hybrid DFT (HSE06) run on RaIn4S7 (Pc, #7) finished: calculated least direct gap = 2.68 eV
r²SCAN+rVV10 run on SrThP2 (R-3m, #166) (remark: without LO-TO splitting) finished: highest zone-center phonon = 284 cm⁻¹